According to r²SCAN+rVV10 on rev-vdW-DF2 geometries, an ordered monolayer of the phosphonic acid C8H19O3P (R-PO(OH)2 → RPO3H* + H*, R = octyl, H* on a surface anion) on clean α-Al₂O₃(0001) surface (remark: not checked against measurements; a small difference, which magnifies errors; at one density or more, protons moved, so the layer isn't quite the equation's product; at one density or more, includes a rearrangement of the surface) has a differential reaction energy per molecule from 2.56 to 3.41 molecules/nm² (negative = favorable) of -1.9 eV and a differential reaction energy per molecule from 3.41 to 5.11 molecules/nm² (negative = favorable) of -4.3 eV.

According to optB88-vdW on rev-vdW-DF2 geometries, an ordered monolayer of the phosphonic acid C2H7O3P (R-PO(OH)2 → RPO3H* + ½ H2, R = ethyl) on unmodified copper (100) (remark: not checked against measurements; a small difference, which magnifies errors; at one density or more, a proton has passed between the heads, so the equation gives their average form) has a differential reaction energy per molecule from 4.51 to 5.26 molecules/nm² (negative = favorable) of -2.2 eV.

According to optB88-vdW//r²SCAN+rVV10, an inhibitor layer of pivalic acid (bound by tBuCOOH → C5H9O* + O* + ½ H2) on bare Mo(110) (1.54 nm² cell) (remark: r2SCAN+rVV10 missed its lab check on layers' densities and losses; the first product reacted further) has a reaction energy per molecule for raising the grafting density from 0 to 0.7 nm⁻² of -4.00 eV, a reaction energy per molecule for raising the grafting density from 0.7 to 1.3 nm⁻² of -4.16 eV, a reaction energy per molecule for raising the grafting density from 1.3 to 2 nm⁻² of -3.88 eV, a reaction energy per molecule for raising the grafting density from 2 to 2.6 nm⁻² of -3.43 eV and a reaction energy per molecule for raising the grafting density from 2.6 to 3.3 nm⁻² of -1.62 eV.

At the RPBE//r²SCAN+rVV10 level, an inhibitor layer of octylphosphonic acid (bound by OctPO3H2 → PC8H18O3* + ½ H2) on bare W(110) slab (1.48 nm² cell) (remark: r2SCAN+rVV10 missed its lab check on layers' densities and losses; its electronic state is in doubt) shows a reaction energy per molecule for raising the grafting density from 4.7 to 5.4 nm⁻² of 1.75 eV and a reaction energy per molecule for raising the grafting density from 5.4 to 6.1 nm⁻² of 5.82 eV.

According to r²SCAN+rVV10, an inhibitor layer of butyl(dimethylamino)dimethylsilane (bound by SiMe2(nBu)(NMe2) → SiC8H20N* + ½ H2) on bare Ru(0001) slab (1.57 nm² cell) (remark: this method missed its lab check on layers' densities and losses) has a reaction energy per molecule for raising the grafting density from 0 to 0.6 nm⁻² of -1.97 eV, a reaction energy per molecule for raising the grafting density from 0.6 to 1.3 nm⁻² of -1.57 eV, a reaction energy per molecule for raising the grafting density from 1.3 to 1.9 nm⁻² of -1.07 eV and a reaction energy per molecule for raising the grafting density from 1.9 to 2.5 nm⁻² of 0.04 eV.

According to ωB97M-V//r²SCAN+rVV10, an inhibitor layer of 2,2,6,6-tetramethyl-3,5-heptanedione (enol) (bound by Hthd + OH* → C11H19O2* + H2O) on amorphous HfO₂ surface with an OH density of 6.7 nm⁻² (1.19 nm² cell) (remark: r2SCAN+rVV10 missed its lab check on layers' densities and losses; one patch of a glass that a learned potential made) has a reaction energy per molecule for raising the grafting density from 0 to 0.8 nm⁻² of -1.01 eV, a reaction energy per molecule for raising the grafting density from 0.8 to 1.7 nm⁻² of -1.09 eV and a reaction energy per molecule for raising the grafting density from 1.7 to 2.5 nm⁻² of 1.71 eV.

At the optB88-vdW//r²SCAN+rVV10 level, an inhibitor layer of butylphosphonic acid (bound by BuPO3H2 + OH* → PC4H10O3* + H2O) on methylated amorphous SiO₂ with 2.8 Si-CH₃/nm² and 1.4 OH/nm² (model of SiOCH) (1.45 nm² cell) (remark: r2SCAN+rVV10 missed its lab check on layers' densities and losses; another form might fill its gaps; one patch of a glass that a learned potential made; the slab may have a lower form) shows a reaction energy per molecule for raising the grafting density from 0 to 0.7 nm⁻² of -0.73 eV and a reaction energy per molecule for raising the grafting density from 0.7 to 1.4 nm⁻² of 0.27 eV.

At the rev-vdW-DF2 level, an ordered monolayer of the thiol C6H6S (R-SH → RS* + H*, R = phenyl, H* on a surface anion) on clean TiO₂ anatase (101) (remark: not checked against measurements; a small difference, which magnifies errors) shows a differential reaction energy per molecule from 3.45 to 5.17 molecules/nm² (negative = favorable) of 0.0 eV.